{"formula": "cleavage of free ReO3(NH2)⁺ into ReO2(NH2) and O with the charge retained on the O fragment", "xc": "ωB97M-V//ωB97X-D3(BJ)", "remark": "not checked against measurements", "energy of dissociation at 0 K [eV]": 8.49}
{"formula": "cleavage of free GeCl3(OAc)⁺ into GeCl2(OAc) and Cl with the charge retained on the Cl fragment", "xc": "ωB97M-V//ωB97X-D3(BJ)", "remark": "not checked against measurements", "energy of dissociation at 0 K [eV]": 6.66}
{"formula": "gas-phase dissociation BCl2(NHtBu)⁻ → BCl2 + NHtBu⁻", "xc": "ωB97M-V//ωB97X-D3(BJ)", "remark": "not checked against measurements; the ion is at best metastable; a dipole-bound anion wouldn't show in this basis", "energy of dissociation at 0 K [eV]": 4.22}
{"formula": "bond cleavage in gaseous InHF2⁻ yielding InF2⁻ and a neutral H atom", "xc": "ωB97M-V//ωB97X-D3(BJ)", "remark": "not checked against measurements", "energy of dissociation at 0 K [eV]": 1.28}
{"formula": "gas-phase dissociation i-C4H10⁺ → tBu + H⁺", "case": "parent molecule: isobutane", "xc": "ωB97M-V//ωB97X-D3(BJ)", "remark": "not checked against measurements", "energy of dissociation at 0 K [eV]": 7.27}
{"formula": "reaction SiH3(OH)⁺(g) → SiH3⁺(g) + OH(g)", "xc": "ωB97M-V//ωB97X-D3(BJ)", "remark": "not checked against measurements", "energy of dissociation at 0 K [eV]": 2.40}
{"formula": "the gas-phase dissociation Ag(CO)⁺ → Ag⁺ + CO", "xc": "ωB97M-V//ωB97X-D3(BJ)", "remark": "not checked against measurements", "energy of dissociation at 0 K [eV]": 0.98}
{"formula": "bond cleavage in gaseous SnHI3⁻ yielding SnI3⁻ and a neutral H atom", "xc": "ωB97M-V//ωB97X-D3(BJ)", "remark": "not checked against measurements", "energy of dissociation at 0 K [eV]": 1.04}
{"formula": "gas-phase dissociation As(OMe)2⁻ → As(OMe)⁻ + OCH3", "xc": "ωB97M-V//ωB97X-D3(BJ)", "remark": "not checked against measurements", "energy of dissociation at 0 K [eV]": 3.07}
{"formula": "gas-phase dissociation GeCl2(NMe2)2⁺ → GeCl(NMe2)2 + Cl⁺", "xc": "ωB97M-V//ωB97X-D3(BJ)", "remark": "not checked against measurements", "energy of dissociation at 0 K [eV]": 9.03}
{"formula": "gas-phase dissociation Mo(cod)(CO)⁺ → Mo(cod)⁺ + CO", "case": "cod: 1,5-cyclooctadiene", "xc": "ωB97M-V//ωB97X-D3(BJ)", "remark": "not checked against measurements; far from the other functionals; a ground state's spin is unsure", "energy of dissociation at 0 K [eV]": 1.72}
{"formula": "the gas-phase dissociation GaBr3⁺ → GaBr2⁺ + Br", "xc": "ωB97M-V//ωB97X-D3(BJ)", "remark": "not checked against measurements", "energy of dissociation at 0 K [eV]": 0.84}
{"formula": "reaction GeCl3(OAc)⁺(g) → GeCl2(OAc)⁺(g) + Cl(g)", "xc": "ωB97M-V//ωB97X-D3(BJ)", "remark": "not checked against measurements", "energy of dissociation at 0 K [eV]": 0.83}
{"formula": "gas-phase reaction PH2⁻ → PH + H⁻", "xc": "ωB97M-V//ωB97X-D3(BJ)", "remark": "not checked against measurements", "energy of dissociation at 0 K [eV]": 3.77}
{"formula": "gas-phase dissociation AlH3(OMe2)⁺ → AlH2(OMe2)⁺ + H", "xc": "ωB97M-V//ωB97X-D3(BJ)", "remark": "not checked against measurements", "energy of dissociation at 0 K [eV]": 0.21}
{"formula": "gas-phase dissociation TaCl(OMe)⁻ → TaCl⁻ + OCH3", "xc": "ωB97M-V//ωB97X-D3(BJ)", "remark": "not checked against measurements; a ground state's spin is unsure", "energy of dissociation at 0 K [eV]": 5.07}
{"formula": "gas-phase dissociation FeCp(SiH3)(CO)2⁺ → Fe(SiH3)(CO)2⁺ + Cp", "xc": "ωB97M-V//ωB97X-D3(BJ)", "remark": "not checked against measurements; the double hybrid and the other functionals disagree; spin-contaminated", "energy of dissociation at 0 K [eV]": 3.83}
{"formula": "the gas-phase dissociation ZrCl3(NSi2H6)⁺ → ZrCl2(NSi2H6) + Cl⁺", "xc": "ωB97M-V//ωB97X-D3(BJ)", "remark": "not checked against measurements", "energy of dissociation at 0 K [eV]": 8.45}
{"formula": "bond cleavage in gaseous TiCl2(NH2)⁻ yielding TiCl(NH2)⁻ and a neutral Cl atom", "xc": "ωB97M-V//ωB97X-D3(BJ)", "remark": "not checked against measurements", "energy of dissociation at 0 K [eV]": 5.22}
{"formula": "gas-phase dissociation SiH2(iBu)⁻ → SiH(iBu)⁻ + H", "xc": "ωB97M-V//ωB97X-D3(BJ)", "remark": "not checked against measurements", "energy of dissociation at 0 K [eV]": 3.35}
{"formula": "the gas-phase dissociation GeMe2(OMe)2⁺ → GeMe(OMe)2 + CH3⁺", "xc": "ωB97M-V//ωB97X-D3(BJ)", "remark": "not checked against measurements", "energy of dissociation at 0 K [eV]": 4.17}
{"formula": "the gas-phase dissociation Pd(allyl)H⁺ (rearranged) → Pd(allyl) + H⁺", "xc": "ωB97M-V//ωB97X-D3(BJ)", "remark": "not checked against measurements; unsure, as CCSD(T) disagrees", "energy of dissociation at 0 K [eV]": 9.51}
{"formula": "cleavage of free NbCl5(CO)⁺ into NbCl4(CO) and Cl with the charge retained on the Cl fragment", "xc": "ωB97M-V//ωB97X-D3(BJ)", "remark": "not checked against measurements", "energy of dissociation at 0 K [eV]": 5.68}
{"formula": "gas-phase dissociation SnCl(NMe2)2⁺ → Sn(NMe2)2⁺ + Cl", "xc": "ωB97M-V//ωB97X-D3(BJ)", "remark": "not checked against measurements; a ground state's spin is unsure", "energy of dissociation at 0 K [eV]": 2.42}
{"formula": "the gas-phase dissociation ZnEt(OMe)⁺ → ZnEt⁺ + OCH3", "xc": "ωB97M-V//ωB97X-D3(BJ)", "remark": "not checked against measurements", "energy of dissociation at 0 K [eV]": 1.63}
{"formula": "gas-phase dissociation Sn(allyl)Cl3⁺ (rearranged) → SnCl3 + allyl⁺", "xc": "ωB97M-V//ωB97X-D3(BJ)", "remark": "not checked against measurements", "energy of dissociation at 0 K [eV]": 1.21}
{"formula": "unimolecular decomposition Fe(CO)(NO)⁻ → NO + Fe(CO)⁻ in vacuum", "xc": "ωB97M-V//ωB97X-D3(BJ)", "remark": "not checked against measurements; spin-contaminated", "energy of dissociation at 0 K [eV]": 2.55}
{"formula": "gas-phase reaction YOBr⁻ → YBr + O⁻", "xc": "ωB97M-V//ωB97X-D3(BJ)", "remark": "not checked against measurements", "energy of dissociation at 0 K [eV]": 6.45}
{"formula": "the gas-phase dissociation TaOF2⁻ → TaOF⁻ + F", "xc": "ωB97M-V//ωB97X-D3(BJ)", "remark": "not checked against measurements", "energy of dissociation at 0 K [eV]": 6.82}
{"formula": "the gas-phase dissociation GeOCl⁺ → GeO⁺ + Cl", "xc": "ωB97M-V//ωB97X-D3(BJ)", "remark": "not checked against measurements", "energy of dissociation at 0 K [eV]": 2.56}
{"formula": "the gas-phase dissociation Ti(NEt2)2⁺ (rearranged) → Ti(NEt2)⁺ (rearranged) + NEt2", "xc": "ωB97M-V//ωB97X-D3(BJ)", "remark": "not checked against measurements", "energy of dissociation at 0 K [eV]": 3.79}
{"formula": "the gas-phase dissociation SiH3(StBu)⁺ → SiH3 + StBu⁺ (rearranged)", "xc": "ωB97M-V//ωB97X-D3(BJ)", "remark": "not checked against measurements", "energy of dissociation at 0 K [eV]": 1.33}